First-principles data

With DFT (r2SCAN), we obtain for the 121Sb Mössbauer spectrum of U₃Pt₃Sb₄ [No. 220] an electric quadrupole interaction parameter eQV_zz for antimony of 7.75 mm/s and a principal EFG component Vzz at the Sb site of -17.7 ×10²¹ V/m².